{"formula": "aqueous cleavage of the Si-F bond of Si(OSiH3)3-F (a cluster model of fluorinated SiO2) by H3PO4", "case": "3 additional explicit H₂O, etchant at 1 mol L⁻¹, associative reaction path", "xc": "ωB97M-V/SMD//B3LYP-D4", "remark": "this method missed its lab check", "activation free energy at 25 °C (largest rise from the reactants or any earlier minimum) [kJ mol⁻¹]": 73.0, "log10 of the Eyring rate constant per bond (s⁻¹) at 25 °C and 1 M etchant": 0.0, "log10 k_Eyring (second order, per bond, k in L mol⁻¹ s⁻¹, dilute limit, 25 °C)": 0.0}
{"formula": "the reaction Pt(MeCp)(CH2)(CH3)2* → Pt(MeCp)(CH3)2* + CH2* on Si-terminated PtSi(011) (axes b < a < c)", "xc": "optB88-vdW//rev-vdW-DF2", "remark": "this method puts whole depositions too far uphill", "reaction energy for separately adsorbed reactants and products [eV]": -0.12}
{"formula": "low-cristobalite SiO2 (101) facet terminated by single silanols at 4.9/nm²", "case": "C atom (in C8H12HfNO2; bonded to 3 H and N; one of 2 alike) of the adsorbed product of the step O-Hf(C5H5)(NMe2)2* + HCOOH → O-Hf(C5H5)(NMe2)(O2CH)* + HNMe2 (earlier: HfCp(NMe2)3 binds at O-H and loses NMe2 as HNMe2), 0.61 nm⁻² coverage", "xc": "HSE06 ΔSCF on r2SCAN+rVV10 geometries", "remark": "its lab check passed, but had no case like this; the product may have lower forms", "C 1s core-level binding energy (CLBE, from the surface's pre-adsorption vacuum level, aligned to one measured peak) [eV]": 290.89}
{"formula": "monoclinic (P21/c) HfO2 with Zr on 25% of the cation sites, with the dopants filling adjacent cation planes in turn, normal to the polar phase's b axis", "case": "stress-free, Hf24Zr8O64 cell", "xc": "r2SCAN+rVV10", "average clamped static dielectric constant": 17.9, "minimum principal value of the static relative permittivity tensor at fixed strain": 14.7, "ε2^S (static, ε1^S ≤ ε2^S ≤ ε3^S, principal values)": 18.6, "largest principal static dielectric constant at fixed strain": 20.4}